r2SCAN, with independent particles gives BiSn2Ga (I-42d) an imaginary refractive index k of the film at 248 nm of 2.73 and a n (film, λ = 248 nm) of 1.24.